At the PBEsol level, Mo2N (I41/amd) (+1.2% shear strain between [110] and [001]) shows a calculated band-gap energy of 0.00 eV. As measured, unstrained Mo2N (phase not stated) has a band gap of 0 eV (a metal, no gap).
According to PBEsol, YSc2In2N5 (yttrium scandium indium nitride) (Imm2) has an average volume per atom of 12.4 Å3/atom.
According to r2SCAN, Ir3CuAl4 intermetallic (I4/mmm) (I4/mmm ordered phase, 42% dissimilar pairs) has an average volume per atom of 13.3 Å3/atom.
At the Stillinger-Weber (force field) level, CdHgZn3Se5 (cadmium mercury zinc selenide) (R3m) shows a bulk modulus of 61 GPa.
At the LDA (VWN) level, SrRh4P3 (strontium rhodium phosphide) (P4/mmm) shows a calculated band-gap energy of 0.00 eV.
According to r2SCAN-L, MoAs2 (molybdenum arsenide) (Cmc21) has a density of states within about 0.2 eV of the Fermi energy of 0.199 states/eV per atom.
According to HSE06, In2Sn5 intermetallic (R-3m) (remark: doubtful: it includes the strain energy of another functional's geometry) has a ΔEf of 0.16 eV atom⁻¹.
According to PET-OMat-S (machine-learned potential), ZrIr8 intermetallic (I4/mmm) has an average volume per atom of 15.2 Å3/atom.
According to LDA, NbWSe5 (niobium tungsten selenide) (P21/m) (+2.4% (100) biaxial strain, out-of-plane dimension fixed) has a calculated band-gap energy of 0.00 eV.
According to PET-MAD-S 1.6 (machine-learned potential), Sc2TaC2 (scandium tantalum carbide) (C2/c) (-1% (001) biaxial strain) has an average volume per atom of 14.4 Å3/atom.
At the PBEsol level, TaNbP2 (P3m1) shows a density of states within about 0.2 eV of the Fermi energy of 0.540 states/eV per atom.
At the HSE06 level, Mg4CdHgZn2Se8 (Pm) shows a calculated band-gap energy of 1.85 eV.
According to HSE12s, Fe3Co2Ni intermetallic (C2/m) (under an applied pressure of 9 GPa) has a total magnetic moment per atom of 2.30 Bohr magnetons per atom.
At the r2SCAN level, Sr3VN3 (strontium vanadium nitride) (Cmcm) shows an average volume per atom of 18.8 Å3/atom.
According to PBEsol, Y2Ni3RhB4C2 (C222) has a ΔEf of -0.60 eV atom⁻¹.
According to r2SCAN, RbAlP (rubidium aluminum phosphide) (C2/m) (uniaxial [010] strain of +1.6%) has a me* of 0.48 mₑ.